First-principles data

| compound | space group | method | remark | formation energy per atom [eV/atom] | experiment |
|---|---|---|---|---|---|
| ordered Zr0.5Ti0.5Se1.5Te0.5 | P3m1, No. 156 | r2SCAN | doubtful: it includes the strain energy of another functional's geometry | -1.32 | - |
| Mg2STe | I-42d | HSE06 | doubtful: it includes the strain energy of another functional's geometry | -1.26 | - |
| rhombohedral BiAlO3 | R3c | r²SCAN+D3(BJ) | - | -2.32 | - |
| In3BAl2Sb6 | Pmm2 | r2SCAN | - | -0.05 | - |
| lanthanum silver silicide La2AgSi | Fm-3m, No. 225 | HSE06 | doubtful: it includes the strain energy of another functional's geometry | -0.48 | - |
| ordered AgTa0.5Nb2.5O8 | P1, No. 1 | PBEsol | - | -2.39 | - |
| NbRuCuAl | F-43m | r²SCAN-L | - | -0.31 | - |
| strontium tin sulfide SrSnS2 | Pmc21, No. 26 | PET-OMat-S (machine-learned potential) | doubtful: it includes the strain energy of another functional's geometry | -1.30 | - |
| W-Rh compound WRh4 | I4/mmm, No. 139 | MACE-MPA-0 (machine-learned potential) | - | -0.07 | - |
| RuSbAs | Pmn21, No. 31 | PET-OMat-S (machine-learned potential) | - | -0.27 | - |
| CdTlAs3O6 | R3 | PBEsol | - | -1.09 | - |
| ZnInAl | P4/nmm | r2SCAN | - | 0.05 | - |
| Nb-Rh-Ni compound NbRhNi2 | P4/mmm, No. 123 | HSE06 | - | -0.39 | - |
| LiY2AuO2Te2 | P-4m2, No. 115 | MACE-MPA-0 (machine-learned potential) | - | -2.06 | - |
| BaAu2SiTe3Se | P1, No. 1 | PBEsol | - | -0.53 | - |
| B20 CrSi | - | RPA@r²SCAN | - | -0.24 | formation enthalpy = -60.4 kJ/mol, or -0.313 eV/atom (298 K) |